Relaxed structures from a DFT study of the etch step (*N)2(*NH)Si(NH2) + HF(g) → (*N)(*NH)SiF(NH2) + *NH (HF breaking the Si-N back bond (to *N), with a neighbouring group of the surface as the proton's relay) on β-Si3N4(0001) with 6.0 NH2 and 6.0 NH per nm²

They can include metastable forms and reference structures, such as a clean host or a free molecule. Learned potentials proposed many of the starting structures, and made any amorphous part.

A slab (FH46N69Si45), relaxed in r2SCAN+rVV10 with the first 60 atoms held:
161
Lattice="13.1581 0 0 -6.5791 11.3953 0 0 0 25" pbc="T T F"
H 10.907 0.976 6
H 6.859 1.361 6
H 1.971 1.461 6
H 4.328 4.775 6
H 0.28 5.159 6
H 8.55 5.26 6
H -2.251 8.573 6
H 6.859 8.958 6
H 1.971 9.058 6
H 4.546 1.866 6.36
H -0.657 2.727 6.36
H 9.269 3.005 6.359
H -2.033 5.664 6.36
H 5.922 6.525 6.36
H 2.689 6.803 6.359
H 4.546 9.463 6.36
H -0.657 10.323 6.36
H -3.89 10.602 6.359
N 8.772 0 7.197
Si 10.487 0.212 7.197
Si 7.731 1.379 7.197
Si 1.52 2.207 7.197
N -0.203 2.392 7.197
N 4.609 2.426 7.197
N 8.752 2.779 7.197
N 2.193 3.798 7.197
Si 3.908 4.011 7.197
Si 1.152 5.177 7.197
Si 8.099 6.006 7.197
N -1.97 6.225 7.197
N 6.376 6.191 7.197
N 2.173 6.577 7.197
N -4.386 7.597 7.197
Si -2.672 7.809 7.197
Si 7.731 8.975 7.197
Si 1.52 9.804 7.197
N -0.203 9.989 7.197
N 4.609 10.023 7.197
N -4.406 10.375 7.197
N 4.386 0 8.649
N 10.985 1.02 8.649
N 1.97 1.372 8.649
N 6.783 1.406 8.649
Si 5.059 1.591 8.649
Si -1.152 2.42 8.649
Si 9.251 3.586 8.649
N -2.193 3.799 8.649
N 4.406 4.818 8.649
N 0.203 5.205 8.649
N 8.549 5.171 8.649
Si -1.52 5.389 8.649
Si 5.427 6.218 8.649
Si 2.672 7.384 8.649
N 4.386 7.597 8.649
N -2.173 8.617 8.649
N 1.97 8.969 8.649
N 6.782 9.003 8.649
Si 5.059 9.188 8.649
Si -1.152 10.017 8.649
Si -3.908 11.183 8.649
N 8.775 0.013 10.138
Si 10.5 0.212 10.114
Si 7.734 1.398 10.104
Si 1.506 2.208 10.093
N -0.216 2.391 10.114
N 4.625 2.419 10.093
N 8.761 2.793 10.095
Si 3.911 4.001 10.111
Si 1.156 5.194 10.118
Si 8.078 5.992 10.106
N -1.964 6.208 10.091
N 6.352 6.166 10.102
N 2.184 6.591 10.087
N 8.768 7.582 10.132
Si -2.668 7.79 10.097
Si 7.738 8.971 10.097
Si 1.514 9.816 10.097
N -0.212 9.987 10.091
N 4.622 10.019 10.094
N -4.392 10.361 10.077
N 2.189 3.797 10.16
N 2.007 1.327 11.47
Si 2.694 7.423 11.523
N 1.97 8.989 11.544
Si 5.087 9.188 11.549
Si -3.882 11.152 11.524
N 11.008 1.003 11.583
N 6.787 1.44 11.564
Si 5.066 1.587 11.555
Si -1.131 2.41 11.592
Si 9.256 3.597 11.554
N -2.186 3.792 11.635
N 4.368 4.796 11.587
N 8.526 5.163 11.56
N 0.219 5.256 11.578
Si -1.504 5.382 11.552
Si 5.402 6.189 11.566
N 4.407 7.604 11.622
N -2.169 8.593 11.551
N 6.803 9.023 11.554
Si -1.149 9.99 11.554
N -2.172 11.38 11.648
H 2.545 1.955 12.061
N 4.421 2.436 12.902
N 8.764 2.714 12.937
N -2.065 6.236 12.916
N 6.416 6.207 12.939
N 2.23 6.562 12.894
N -0.149 9.994 12.936
N 4.566 10.039 12.938
N -4.363 10.286 12.922
Si 10.472 0.208 13.033
Si 7.721 1.36 13.02
Si 8.109 5.997 13.021
Si -2.697 7.814 13.009
Si 7.721 8.952 13.019
Si 1.545 9.792 13.021
N -0.284 2.468 13.098
Si 3.815 4.037 13.064
Si 1.115 5.304 13.08
N 8.761 7.588 13.186
N 2.185 11.391 13.183
N 2.094 3.886 13.363
H 4.025 1.803 13.598
H 9.496 2.706 13.642
H -2.466 5.606 13.609
H 2.928 6.59 13.63
H 6.064 6.86 13.637
H 4.166 9.398 13.622
H -3.579 10.178 13.57
H -0.494 10.669 13.618
H -1.038 2.692 13.748
H 1.95 0.38 13.987
Si 1.158 2.607 14.002
N 6.686 1.311 14.4
N 8.664 5.164 14.432
H -0.567 6.224 14.402
N -2.238 8.707 14.416
N 6.726 8.906 14.428
N 2.095 8.964 14.434
N 10.879 1.039 14.506
N 2.074 1.257 14.494
H 5.994 2.04 14.504
N 4.36 4.891 14.451
N 0.24 5.627 14.513
H -1.256 8.905 14.542
H 8.324 4.223 14.576
H 5.344 5.059 14.589
H 1.729 8.038 14.616
H 6.064 9.656 14.56
H 11.839 1.026 14.821
H 0.069 4.9 15.188
H 10.269 0.779 15.27
H 7.127 1.091 15.281
H 3.865 4.711 15.312
H 8.607 5.706 15.283
H -2.66 8.381 15.274
H 7.227 8.704 15.282
H 2.068 9.528 15.272
H 2.041 1.09 15.49
F 0.575 3.049 15.463
